Simulation summary

According to transition-state theory on r2SCAN+rVV10, the reaction GaH(g) + H* → GaH2* (insertion in a surface bond) at a surface N atom on hydrogen-covered GaN(000-1) (H on 3 of every 4 surface atoms, 1.05 nm² slab cell) (remark: not checked against measurements) has a log10(k/s⁻¹) from the adsorbed state at 700 °C of 7.3, a log10(k/s⁻¹) from the adsorbed state at 900 °C of 8.3 and a log10(k/s⁻¹) from the adsorbed state at 1100 °C of 9.0.
At the r2SCAN+rVV10 level, the 6-cation-layer rutile (P42/mnm) TiO2(100) slab in vacuum (2×2 in-plane cell, uptake of 3 NH3 per face per 54 Å²) (remark: not checked against measurements) shows a magnitude of the in-plane cation off-centering relative to the anions at the slab center of 0.070 Å and an abs. OOP polar displacement, cations vs. anions, film center of 0.000 Å.
At the binary-encounter-Bethe (BEB) theory on Hartree-Fock orbitals with an ωB97M-V threshold level, gaseous Sb(NMe2)3 (name: tris(dimethylamido)antimony) (remark: not checked against measurements) shows a maximum total ionisation cross section by electron impact of 27.5 Å² and an electron energy at the ionization cross section maximum of 74 eV.
According to LC-ωPBE-D3(BJ)/SMD//B3LYP-D4, the aqueous cleavage of the Ga-O bond of Ga(OH)2(H2O)-OZn(OH)(H2O)2 (a cluster model of an oxide of In, Ga, Zn or Sn, such as IGZO or ITO) by HF (3 further explicit waters, etchant at 1 mol/L, a path on which the metal first binds the new group) (remark: this method missed its lab check; includes the metal's uptake of water; the metal may hold too few waters; forms with a further bridge, which can be much lower, were left out) has a Gibbs free energy of the reactant complex relative to the separated reactants at 25 °C of -24.2 kJ/mol, a ΔG_TS1 relative to the sum of the isolated reactants (Ga–F bond making, T = 25 °C) of 4.1 kJ/mol, a ΔG(INT) relative to isolated reactants (bond unbroken, new metal-bound group other than H₂O, T = 25 °C) of -18.5 kJ/mol, a ΔG‡(TS2) with respect to the separated reactants for Ga–O bond scission at 25 °C of 4.5 kJ/mol and a product-complex free energy at 25 °C, referenced to the free reactants of -11.6 kJ/mol.
According to r2SCAN+rVV10, HfCl4/α-cristobalite SiO2(101) with 4.9 Si–CH3 nm⁻² (undissociated, 0.61 molecules/nm²) (remark: not checked against measurements) has an adsorbate binding energy Eb (more negative = stronger binding) of -0.32 eV.
According to LC-ωPBE-D3(BJ)/SMD//B3LYP-D4, the aqueous H2O2 etch step on an oxidized Ge nitride surface (cluster Ge(OH)3-NH2, Ge-N bond broken, O-O bond kept) (3 added explicit waters, c(etchant) = 1 mol/L, along the associative path) (remark: this method missed its lab check) has a Gibbs free energy of the reactant complex relative to the separated reactants at 25 °C of 14.9 kJ/mol, a free energy of activation from the separated reactants to the first transition state at 25 °C (Ge–O bond formation with 2 hydrogen transfers) of 48.8 kJ/mol, a Gibbs free energy of the first intermediate (adduct) relative to the separated reactants at 25 °C of -9.9 kJ/mol, a ΔG(separated reactants → transition state 2) for forming the Ge–O bond at 25 °C of 29.2 kJ/mol, a G_rel of intermediate 2 (adduct, 25 °C, reference: reactants at infinite separation) of 21.2 kJ/mol and a Gibbs energy ΔG of transition state 3 (involving 3 hydrogen transfers) at 25 °C referenced to the reactants at infinite separation of 38.8 kJ/mol.
At the scalar-relativistic r2SCAN level, the isolated neutral Ni–Bi diatomic system (putative electronic ground state) shows a HOMO energy at 0.8 Å of -6.24 eV, a HOMO energy at 0.9 Å of -6.37 eV, a HOMO energy at 1 Å of -5.65 eV, a HOMO energy at 1.1 Å of -4.88 eV, a HOMO energy at 1.2 Å of -4.48 eV and a HOMO energy at 1.3 Å of -4.91 eV.
According to r2SCAN ΔSCF, an O atom (bonded to 5 Ti at 2.08 to 2.33 Å; 0.1 Å from the defect's centre; in the electrode's outer plane) at an N vacancy (in the electrode's outer plane) in a stack of m-phase ZrO2(010) film between TiN(001) contacts with 5.5 added oxygen atoms per square nanometer (remark: atoms' shifts narrowly missed their lab check; one small model of the interface; includes a wider rearrangement of the stack; atoms move off their sites; the oxide's binding energies are probably too high) has an O 1s core-electron binding energy (CEBE) from the Fermi level, with one-line calibration to experiment of 530.47 eV.
According to ωB97M-V//ωB97X-D3(BJ), the reaction BCl2(OSiH3)⁺(g) → BCl2⁺(g) + SiH3O(g) (remark: not checked against measurements) has an E_diss at 0 K of 2.98 eV.
At the r2SCAN+rVV10 level, one H2O molecule in phosphosilicate glass (PSG) with P:Si = 1:8 (Si32P4O74 model) (at the bottleneck of one simulation cell, within a ring of 9 Si, 2 P and 11 O, centered 1.54 Å from the nearest atom of the unperturbed glass, shortest contact H···O 1.61 Å) (remark: not checked against measurements; the glass is a bond-switching model) shows a percolation barrier for permeation through the glass, measured from the free gas of 0.19 eV, a migration barrier from the lowest-energy site to the highest saddle point on the most favorable path through the glass of 0.80 eV and a zero-point vibrational energy correction to the permeation barrier height of 0.11 eV.
According to a collision-limit estimate on ωB97M-V//PBE0-D3(BJ), the gas-phase reaction Hf(NMe2)3(StBu) → Hf(NMe2)3 + StBu (remark: not checked against measurements) has a log10 of an upper bound on the high-pressure rate constant in s⁻¹ at 200 °C of -24.9, a log10 of an upper bound on the high-pressure rate constant in s⁻¹ at 300 °C of -17.0 and a log10 of an upper bound on the high-pressure rate constant in s⁻¹ at 400 °C of -11.5.
At the r2SCAN+rVV10//rev-vdW-DF2 level, VF4 (vanadium tetrafluoride) (P2_1/c) (remark: has imaginary modes; open d shells are described poorly without a U; only collinear orders in a small cell were searched) shows a net moment m per formula unit of 0.00 μB and a maximum magnetic moment on an individual atom of 0.94 μB.